DFT results

The (010) face of CsTl4I5 (Immm, no. 71) (10.6 Å thick film) was studied in DFT-r2SCAN, where its valence band maximum below the vacuum level equals 5.44 eV.
The (010) face of BaAgVTe3 (P21/m, no. 11) (8.5 Å thick film) was studied in DFT-HSE06, where its calculated electronic band gap equals 0.80 eV.
Within r2SCAN+SOC, a neutral Nb vacancy (site 3 of 3) in TaNbCN (P3m1, no. 156) (48-atom supercell, elemental reference states) (remark: doubtful: it includes the strain energy of another functional's geometry) is found to have an E_form of 3.71 eV.
Within DFT-r2SCAN, a Fe atom occupying a Rh lattice site (site 1 of 4) in Rh8Pt3 (C2/m, no. 12) (1 of 24 replaced) is found to have a N(E) within ~0.4 eV of EF of 1.378 states/eV per atom, a DOS spin polarization near EF of 2.53 %, a net μ_spin per cell of 4.751 μ_B and a largest single-site spin moment (m_max) of 3.490 μ_B.
Within DFT-r2SCAN, a neutral Nb vacancy (13-fold site) in Nb5S2 (P-1, no. 2) (28-atom simulation cell) is found to have a largest atomic shift in the host crystal of 0.340 angstrom.
A Bi atom occupying a Co lattice site in Heusler FeCo2Ge (Fm-3m, no. 225) (1 of 16 replaced) was studied in DFT-r2SCAN, where its N(E) within ~0.4 eV of EF equals 0.437 states/eV per atom, its DOS spin polarization near EF equals -34.38 %, its net μ_spin per cell equals 47.76 μ_B and its largest single-site spin moment (m_max) equals 3.174 μ_B.
Within r2SCAN+rVV10, an Ag atom occupying a Pd lattice site (next to 6 Pd and 8 Sc) in Sc4RhPd3 (P4/mmm, no. 123) (1 of 12 replaced) is found to have a substitution energy of 1.31 eV.
Within DFT (LDA), the (100) face of In3Ga2PSb4 (Imm2, no. 44) (8.8 Å thick film) is found to have a valence band maximum below the vacuum level of 4.64 eV.
Neutral antisite Si on the Ir sublattice in IrCo3Si2 (Pmc21, no. 26) (24-atom supercell, elemental reference states) was studied in DFT-HSE06 (remark: doubtful: it includes the strain energy of another functional's geometry), where its E_form equals 1.84 eV.
Sc2FeCo3 (P63/mmc, no. 194) was studied in DFT-HSE06, where its net magnetization equals 0.95 μB/atom.
Within HSE12s, Mg3HfNi4 (P4/mmm) is found to have a N(E) within ~0.4 eV of EF of 0.454 states/eV per atom.
An isolated sheet of GeBiTe3 (P21/m, no. 11) (number of layers: 1) was studied in DFT-r2SCAN, where its work function equals 5.05 eV.
Within DFT-HSE06, a neutral As-on-P antisite in B4PAsSb2 (I-42m) (40-atom cell) is found to have an avg. 1NN radial relaxation around the defect (+ outward, − inward) of 0.088 angstrom and a largest atomic shift in the host crystal of 0.088 angstrom.
Within DFT-r2SCAN, a Ti atom occupying a Hf lattice site in HfZrCTe (P-3m1, no. 164) (1 of 8 replaced) is found to have a substitution energy of 0.35 eV.
The (110) face of V2MoPd (P4/mmm, no. 123) (6.5 Å thick film) was studied in DFT-PBEsol, where its calculated electronic band gap equals 0.00 eV.
Within PBEsol+DMFT, BaLaNiRuO6 (I-4, no. 82) is found to have a largest long-lived d-shell local moment in the paramagnetic state of 2.406 μ_B and a highest instantaneous on-site magnetic moment of the d electrons of 2.707 μ_B.